Calculated properties

Crystal	Symmetry	Case	Functional	Remark	Result
Sc5As4S	I4/m, tetragonal	-	PET-OMat-S (machine-learned potential)	without LO-TO splitting	highest optical phonon frequency at Γ 253 cm-1
EuFCl	P4/nmm	(100) surface, 4.0 Å film	PET-OMat-S (machine-learned potential)	-	surface formation energy 0.2 J m⁻²